Calculated properties

| Formula | Case | Functional | Remark | Reaction energy for separately adsorbed reactants and products [eV] |
|---|---|---|---|---|
| SiH3SiH2SiH2* ⟶ SiH2SiH2* + SiH3* dissociation on the mixed Ru/Si-terminated (110) facet of RuSi (CsCl type) | - | r2SCAN+rVV10//rev-vdW-DF2 | not checked against measurements; an adsorbate has partly split; a bond is so stretched that an adsorbate may be little more than its pieces | 0.12 |
| acac(ads) + H2O(ads) → Hacac(ads) + OH(ads) on Co(0001) | Hacac: acetylacetone (enol), acac: acetylacetonate | RPBE//rev-vdW-DF2 | not checked against measurements | 0.20 |